DFT results

Task: estimate the DFT-r2SCAN result for Co in an interstitial position in B-Ta2O5 [C2/c, No. 15] (remark: this charge state isn't settled).
Answer: Bader charge of the Co atom in charge state +5 1.74 e, Bader charge of the Co atom in charge state +4 1.67 e, Bader charge of the Co atom in charge state +3 1.49 e, Bader charge of the Co atom in charge state +2 1.37 e, Bader charge of the Co atom in charge state +1 1.03 e and Bader charge of the Co atom in charge state -1 0.40 e

Q: What does r²SCAN+rVV10 give for the added Co atom (originally bonded to 4 Cl) carrying 1 OCH3 (the surface has 1 Cl fewer) on CoCl2(10-14) with a single CoCl2 unit added (lateral cell area of 1.49 nm²)?
A: The Bader charge of the Co atom is 1.14 e, the total ligand charge by Bader partitioning is -0.60 e, the distance the Co atom is displaced outwards is 0.35 Å, the shortest Co–surface bond length is 2.18 Å and the number of surface bonds retained by the Co atom is 3.

Q: What does DFT-r2SCAN give for Co in an interstitial position in Si2CN4 [Aea2, No. 41] (remark: this charge state isn't settled)?
A: The Bader charge of the Co atom in charge state -1 is 0.73 e.

Task: estimate the r²SCAN+rVV10 result for a Co-on-Mo substitution in 2H-MoSe2.
Answer: Bader charge of the Co atom in charge state +1 0.47 e, Bader charge of the Co atom in charge state 0 0.48 e, Bader charge of the Co atom in charge state -1 0.64 e and Bader charge of the Co atom in charge state -2 0.74 e